compound & system & method & remark & result \\
\hline
the reaction Al(N(CH3)2)I2* → AlI2* + N(CH3)2* on Al-terminated γ-TiAl(110) & - & harmonic transition-state theory on rev-vdW-DF2 & this method missed its lab check on barriers & log10 of the forward rate constant in s⁻¹ (200 °C) 5.4; log10 of the forward rate constant in s⁻¹ (300 °C) 6.8; log10 of the forward rate constant in s⁻¹ (400 °C) 7.8; log10 of the backward rate constant in s⁻¹ (300 °C, per site at unit coverages) 8.4; log10 of the reaction probability per collision from the gas (300 °C) 0.0 \\
reaction Al(N(CH3)2)2(Me-amd)* → Al(N(CH3)2)(Me-amd)* + N(CH3)2* on Al-terminated RuAl(100) & Me-amd: N,N'-dimethylacetamidinate & harmonic transition-state theory on rev-vdW-DF2 & this method missed its lab check on barriers & log10 of the forward rate constant in s⁻¹ (200 °C) 3.8; log10 of the forward rate constant in s⁻¹ (300 °C) 5.5; log10 of the forward rate constant in s⁻¹ (400 °C) 6.8; log10 of the backward rate constant in s⁻¹ (300 °C, per site at unit coverages) 8.2; log10 of the reaction probability per collision from the gas (300 °C) 0.0 \\
the reaction CCHCH2CO* + O* → CCHCHCO* + OH* on Ru(0001) & - & harmonic transition-state theory on optB88-vdW//rev-vdW-DF2 & the same calculation in rev-vdW-DF2 missed its lab check on barriers & log10 of the forward rate constant in s⁻¹ (200 °C, per site at unit coverages) 0.6; log10 of the forward rate constant in s⁻¹ (300 °C, per site at unit coverages) 2.8; log10 of the forward rate constant in s⁻¹ (400 °C, per site at unit coverages) 4.4; log10 of the backward rate constant in s⁻¹ (300 °C, per site at unit coverages) 5.4 \\
dissociation of adsorbed Al(CH$_3$CH(CH$_2$)CH$_3$)(CH$_2$CHCH$_2$) into adsorbed Al(CH$_2$CHCH$_2$) and adsorbed CH$_3$CH(CH$_2$)CH$_3$ on Al/Co-terminated CoAl(110) & - & harmonic transition-state theory on rev-vdW-DF2 & this method missed its lab check on barriers & log10 of the forward rate constant in s⁻¹ (200 °C) 1.5; log10 of the forward rate constant in s⁻¹ (300 °C) 3.3; log10 of the forward rate constant in s⁻¹ (400 °C) 4.5; log10 of the backward rate constant in s⁻¹ (300 °C, per site at unit coverages) 4.3 \\